* Li1 Ni2 (#62), cell parameters taken from MgNi₂: HSE electronic density of states near the Fermi level (within about 0.4 eV) 0.307 states/eV per atom, spin polarization around the Fermi energy -24.50 %, largest on-site spin moment 0.828 μB
* S1 Sc4 Zr1 (#15), 2 GPa: DFT-LDA electronic density of states near the Fermi level (within about 0.4 eV) 1.071 states/eV per atom
* tetragonal pentamolybdenum trisilicide (#140): MGGAC electronic density of states near the Fermi level (within about 0.4 eV) 0.612 states/eV per atom
* Nb4 Se10 W1 (#160), (0001) plane strained biaxially by -3%: GFN1-xTB (tight binding) electronic density of states near the Fermi level (within about 0.4 eV) 0.942 states/eV per atom
* Al5 Nb1 Ti6 (#10), 16 GPa: DFT-LDA electronic density of states near the Fermi level (within about 0.4 eV) 0.759 states/eV per atom
* AgSb2Br12 (P-1): r²SCAN+D3(BJ) electronic density of states near the Fermi level (within about 0.4 eV) 0.423 states/eV per atom
* Al2 C2 Nb1 Zr3 (#156): r²SCAN electronic density of states near the Fermi level (within about 0.4 eV) 0.353 states/eV per atom
* Ni6 Ti7 (#166), (0001) plane strained biaxially by +1.5%: r²SCAN+rVV10 electronic density of states near the Fermi level (within about 0.4 eV) 1.177 states/eV per atom, strain energy Es 5.420 meV atom⁻¹, mean in-plane stress (negative in compression) 4.086 GPa